We ran DFT-r2SCAN on a Ga atom (with a share of the trapped electrons; neighbours O at 1.89, 1.90 and 1.91 Å; nearest metal Ga at 2.37 Å; 2.28 Å from the defect) at interstitial H (charge -1; as a hydroxyl; nearest metals Ga at 2.3 Å, Ga at 2.6 Å, In at 2.9 Å, Ga at 2.9 Å and Zn at 3.0 Å) in amorphous InGaZnO4 (cooled at 270 K/ps) (remark: not checked against measurements; a learned potential made the glass; metals trap two of the electrons, and in HSE06 such forms are almost never as stable as charge +1; includes a lasting rearrangement of the glass; without the cell's charged background, about 0.2 eV higher per unit of positive charge; with the core hole its sign may differ) and found that its initial-state Ga 1s binding-energy shift (relative to its element's mean in the defect-free film) is 0.39 eV and its initial-state Ga 1s binding-energy shift (relative to the same atom without the defect) is -0.24 eV.